triclinic Zr5YBaCs11As12 [P1] | r2SCAN meta-GGA | atomic volume 41.4 A^3/atom
orthorhombic Be2B2O5 [Pna2_1] | r2SCAN meta-GGA | calculated bandgap 8.63 eV
CsRbCdSnTe4 [I222], (100) surface | r²SCAN+rVV10 | surface formation energy 0.28 J m-2
orthorhombic CdCs2SiO4 [C222_1] | r²SCAN+rVV10 | atomic volume 17.7 A^3/atom
monoclinic YGeSiH4BrF2 [P2/m] | r²SCAN with independent particles and HSE06's gap, at 589 nm | refractive-index anisotropy Δn at 589 nm (when below the direct energy gap) 0.370 | refractive index at 589 nm (for photon energies below the direct gap) 1.91
Sc2TcNi [Fm-3m] | r²SCAN+rVV10 | bulk modulus 131 GPa
BeInGaSnAs4 [I-4], (102) surface | r2SCAN meta-GGA | surface formation energy 0.74 J m-2
monoclinic BaSe2 [C2/c] | r²SCAN+rVV10 | atomic volume 33.1 A^3/atom
cubic SnFe7 (1 0 0) surface [Im-3m] | r2SCAN meta-GGA | surface formation energy 1.81 J m-2
Sc4Nb4C3N5 [R-3m] | r2SCAN meta-GGA | magnetization M 0.00 μB/atom
orthorhombic Sc4Sb3Se [Cmmm] | r2SCAN meta-GGA | heat of formation -1.29 eV per atom
orthorhombic SnIn2MgN4 [Pmn2_1] | r²SCAN+rVV10 | D_calc 6.08 g/cm3 | E_compound − E_competing phases 1 meV/atom | E_coh 4.07 eV per atom